Ga1 O1 P1 S3 [P1, no. 1] by DFT-r2SCAN -> nearest neighbours (P–O) 1.54 Å, nearest neighbours (Ga–O) 1.90 Å, nearest neighbours (P–S) 2.04 Å
Ca3 Mg1 Sc3 Se8 [R-3m, no. 166] by DFT-r2SCAN -> interband ε2 (3 eV) 3.1, interband ε2 (5 eV) 7.0
Pt1 Ta5 W4 [P4/mmm, no. 123] by DFT-r2SCAN -> formation energy -0.20 eV per atom
Fe11 O24 Ti5 [P1, no. 1] by r²SCAN+U shifted to the HSE06 gap -> computed onset above band gap 0.07 eV, onset of direct absorption at 10 per μm 1.77 eV, direct absorption at 589 nm 3.6 per μm, efficiency of an ideal solar cell 0.5 μm thick by direct absorption 29.1 %